First-principles data

* CdP2 (cadmium diphosphide) (P63/mmc): Boltzmann transport in two models of scattering (r²SCAN's bands fitted to HSE06's, with spin-orbit coupling) two-signed thermoelectric power at T = 600 K -20 uV/K
* Bi2OSe2 (C2/m): AMSET without the carriers' screening of phonons (r²SCAN's bands fitted to HSE06's, with spin-orbit coupling) Seebeck coefficient calculated with AMSET at 600 K and an electron concentration of 10¹⁹ cm⁻³ -423 uV/K, Fröhlich scattering rate for electrons in the pristine material at 600 K 235.0 per ps